Computed values

We ran r2SCAN+rVV10 on an O atom (in C9H22O4V; bonded to C and V; one of 3 alike) of the adsorbed product of the step O-H* + VO(OiPr)3 → O-V(OH)(OiPr)3* on silanol-terminated SiO2 (α-cristobalite, (101) face) with 4.9 single ≡Si–OH sites per nm² (coverage 0.61 per nm²) (remark: the product may have lower forms) and found that its bonded O–C distance is 1.44 Å, its bonded O–V distance is 1.74 Å and its vertical position with respect to the top non-H surface atom prior to adsorption is 2.1 Å.

When the reaction Si-Si + HBr → Si-Br + H-Si of one molecule with one Si-Si bond in hydrogenated amorphous silicon carbide (a-SiC:H, 42 at.% H, Si40C44H60 cell) (mean over 3 typical bonds) is calculated with PBE0-D3(BJ) on r2SCAN+rVV10 geometries (remark: the same calculation in r2SCAN+rVV10 missed its lab check on reaction energies; the glass is a bond-switching model; many such bonds gave no path), the overall reaction energy from the free gas molecule and guest-free glass to the product (negative if downhill) is 0.38 eV.